{"compound": "CaTi₂N₃", "space_group": "Immm", "method": "r2SCAN", "3d orbital population per Ti atom (occupied states)": 2.4, "centre of gravity of the occupied Ti 3d states with respect to the Fermi energy [eV]": -4.05, "2p orbital population per N atom (occupied states)": 4.3, "centre of gravity of the occupied N 2p states with respect to the Fermi energy [eV]": -4.34}
{"compound": "TaZn₃", "space_group": "Pm3̄m", "method": "r2SCAN", "5d orbital population per Ta atom (occupied states)": 5.1, "centre of gravity of the occupied Ta 5d states with respect to the Fermi energy [eV]": -1.85, "3d orbital population per Zn atom (occupied states)": 9.9, "centre of gravity of the occupied Zn 3d states with respect to the Fermi energy [eV]": -7.23}